First-principles data

BeCl2 in C2/c, O substituting for Cl, 1 in 20
functional: rev-vdW-DF2
remark: doubtful: it relaxed to a cell whose proportions differ from the given one's by over 8%
substitution energy: 1.10 eV

Mg10CdPb in P-62m, (10-10) surface, 9.5 Å film
functional: PBEsol
remark: doubtful
DOS within ~0.2 eV of E_F: 0.345 states/eV per atom

In4Ga3AlN8 in #8
functional: PBEsol
calculated largest energy gap near the Fermi level: 0.553 eV
calculated energy gap between occupied and unoccupied states: 0.553 eV

GaAl4As5 in Imm2
functional: CHGNet 0.3.0+D3(BJ) (machine-learned potential)
average volume per atom: 22.5 Å³/atom

TiCuAl3 in #156
functional: PBEsol
bulk modulus K: 101 GPa

aluminum antimonide (AlSb), (110) face, 13.1 Å film
functional: PBE
calculated min. direct gap: 1.277 eV
experiment: bulk AlSb (F-43m): smallest direct gap 2.32 eV

Ag6SbAsO8 in #195
functional: PBEsol+D3(BJ)
remark: doubtful: it includes the strain energy of another functional's geometry
alloy formation enthalpy from the P-43n parent compounds Ag3AsO4 and Ag3SbO4: 4.634 meV atom⁻¹

WMoSe3Te in #12, nanosheet, 1 layer
functional: r2SCAN
m_h* (harmonic average over directions): 0.547 m0

K9Te3H2F in #164
functional: PBEsol
ρ: 2.874 g/cm^3
nearest-neighbor distance averaged over all atoms: 2.837 Å
cell length a: 7.438 Å
cell parameter along the c axis: 9.111 Å
mean nearest-neighbour (NN) distance of fluorine for a coordination number of 6: 2.601 Å
mean nearest-neighbour (NN) distance of hydrogen for a coordination number of 6: 2.644 Å

ordered NbAs0.5P0.5 in #8
functional: PET-OMat-S (machine-learned potential)
remark: without LO-TO splitting
top zone-centre optical mode: 384 1/cm

B20 PtGa, (001) face, 9.9 Å film
functional: r2SCAN
work function φ: 4.64 eV

FeCoB2 in Amm2
functional: vdW-DF-cx
total magnetic moment per atom: 0.21 Bohr magnetons per atom